At the r2SCAN level, Sr₃ZnO₄(201) (Cmmm) (terminated by O over Sr₃ZnO₂, from the bulk band edges) shows a VBM depth below vacuum of 4.47 eV. At the r2SCAN+U level, the (10-1) surface of Y2FeCrO6 (P21/c) (ending in 2 O over O, from the bulk band edges) shows a VBM depth below vacuum of 5.22 eV. At the HSE06 level, the (110) surface of Ag2Ga2Se3S (C2) (ending in S over Ga, from the bulk band edges) shows a VBM depth below vacuum of 6.29 eV. According to HSE06, GaNb₃O₉(210) (Pmc2₁) (terminated by 2 O over O, from the bulk band edges) has a VBM depth below vacuum of 8.71 eV. According to HSE06, the (10-1) surface of Ba2SiTe4 (P21/m) (ending in Ba over Te, from the bulk band edges) has a VBM depth below vacuum of 4.36 eV. According to HSE06, Ba₄PtO₆(01-12) (R-3c) (terminated by a half-occupied layer of Ba over O, from the bulk band edges) (remark: The ionisation energy lies outside the usual range, so it may be wrong) has a VBM depth below vacuum of 2.08 eV. According to r2SCAN+U, Cr₂O₃(0001) (R-3c) (terminated by Cr over 3 O, from the bulk band edges) has a VBM depth below vacuum of 5.09 eV. According to r2SCAN, RhBO₃(10-14) (R-3c) (terminated by O over RhBO, from the bulk band edges) has a VBM depth below vacuum of 6.61 eV. According to r2SCAN+U, the (10-12) surface of SrMgCoF6 (P-31c) (ending in 2 F over 2 F and MgCo, from the bulk band edges) has a VBM depth below vacuum of 6.68 eV. According to HSE06, Cu₂GaAlSe₄(101) (I-4) (terminated by Cu over Se, Cu, Se and Al, from the bulk band edges) has a VBM depth below vacuum of 5.71 eV. According to r2SCAN, the (001) surface of KHTeOF4 (P21) (ending in F over TeF, from the bulk band edges) has a VBM depth below vacuum of 7.69 eV. According to r2SCAN, Sn₂OF₅(001) (C2/m) (terminated by a half-occupied layer of Sn over F, from the bulk band edges) has a VBM depth below vacuum of 7.01 eV. At the r2SCAN+U level, double perovskite Ba₂CoWO₆(100) (terminated by O over 2 Ba, from the bulk band edges) shows a VBM depth below vacuum of 3.65 eV. According to r2SCAN, ordered Cd₀.₂₅Zn₀.₇₅Se(100) (P-43m) (terminated by a half-occupied layer of Zn over 2 Se, from the bulk band edges) has a VBM depth below vacuum of 5.67 eV. At the HSE06 level, Sr₄AgF₁₀(01-18) (R-3m) (terminated by F over F and Sr, from the bulk band edges) shows a VBM depth below vacuum of 7.12 eV. At the r2SCAN+rVV10 level, B2 CsCl(211) (terminated by CsCl over CsCl, from the bulk band edges) shows a VBM depth below vacuum of 6.06 eV. In the lab, CsCl (Pm-3m) shows an ionisation energy of 7.71 eV (photoelectric threshold). According to HSE06, SrBi₂B₄O₁₀(010) (P-1) (terminated by a half-occupied layer of O over B, from the bulk band edges) has a VBM depth below vacuum of 6.73 eV. At the HSE06 level, the (11-1) surface of CuTaO3 (C2/m) (ending in Cu over O, from the bulk band edges) shows a VBM depth below vacuum of 6.58 eV. According to HSE06, the (001) surface of WO3 (Pbcm) (ending in half a plane of O over WO2, from the bulk band edges) has a VBM depth below vacuum of 8.62 eV. According to r2SCAN, the (11-20) surface of CdGaAsS (R3m) (ending in CdGaAsS over CdGaAsS, from the bulk band edges) has a VBM depth below vacuum of 5.46 eV. According to HSE06, SrHo₂S₄(001) (Pnma) (terminated by S over S and Sr, from the bulk band edges) (remark: 4f levels left out) has a VBM depth below vacuum of 6.39 eV. According to HSE06, the (111) surface of rock-salt PbTe (Fm-3m) (ending in half a plane of Te over Pb, from the bulk band edges) has a VBM depth below vacuum of 5.29 eV. Experimentally, PbTe (Fm-3m) has an ionisation energy of 5 eV (photoemission threshold). According to HSE06, the (010) surface of GaAl4P5 (Imm2) (ending in GaP over AlP, from the bulk band edges) has a VBM depth below vacuum of 6.16 eV. At the HSE06 level, ordered GaAs₀.₂₅P₀.₇₅(100) (P-43m) (terminated by a half-occupied layer of Ga over 2 P, from the bulk band edges) shows a VBM depth below vacuum of 5.21 eV. According to HSE06, YBi₂ScO₆(11-20) (R3) (terminated by O over O and O, from the bulk band edges) has a VBM depth below vacuum of 6.98 eV. According to r2SCAN, Yb₄Mg₃H₁₄(20-21) (P-62m) (terminated by H (out of 5 H) over H, from the bulk band edges) has a VBM depth below vacuum of 2.77 eV. According to r2SCAN, ordered In₀.₂₅Al₀.₇₅As(100) (P-43m) (terminated by Al (out of InAl) over 2 As, from the bulk band edges) has a VBM depth below vacuum of 5.97 eV. At the HSE06 level, normal spinel MnGa₂O₄(100) (terminated by a half-occupied layer of Mn over 2 O, from the bulk band edges) shows a VBM depth below vacuum of 5.98 eV. At the r2SCAN level, double perovskite NaNd₂IrO₆(010) (terminated by O over O and Nd, from the bulk band edges) (remark: 4f levels left out) shows a VBM depth below vacuum of 4.33 eV. According to HSE06, the (010) surface of Ag2Mo2O7 (P-1) (ending in 2 O over O, from the bulk band edges) has a VBM depth below vacuum of 6.84 eV. At the HSE06 level, Ba₃Bi₂(PO₄)₄(20-1) (C2/c) (terminated by BiO over 3 O, from the bulk band edges) shows a VBM depth below vacuum of 7.55 eV. At the r2SCAN level, the (120) surface of wurtzite-stannite Cu2HgGeS4 (Pmn21) (ending in Ge over CuS, from the bulk band edges) shows a VBM depth below vacuum of 5.24 eV.